Computed values

- monoclinic Ca2MnNbO6 (space group P2_1/m, no. 11): r2SCAN+U shortest Mn–O distance 1.95 Å, shortest Nb–O distance 1.95 Å, shortest Ca–O distance 2.33 Å
- rhombohedral TlBaSeBr (space group R-3m, no. 166): r2SCAN+rVV10 CBM effective mass 1.10 m_e
- triclinic C8H12FNO4S (space group P-1, no. 2): r2SCAN+rVV10 mean Bader basin volume V_Bader of C 8.4 Å^3, mean Bader basin volume V_Bader of H 5.3 Å^3, mean Bader basin volume V_Bader of O 17.9 Å^3, mean Bader basin volume V_Bader of N 10.9 Å^3, mean Bader basin volume V_Bader of S 5.5 Å^3, mean Bader basin volume V_Bader of F 16.8 Å^3
- triclinic C11H13BrN2O2S2 (space group P-1, no. 2): r2SCAN+rVV10 CBM effective mass 3.80 m_e